At the rev-vdW-DF2 level, adsorbed CH3CH2CHCH2 on Rh(111) shows a nearest-neighbour C_ads–Rh_surf distance of 2.12 Å and a longest C-C bond length in the adsorbate of 1.52 Å.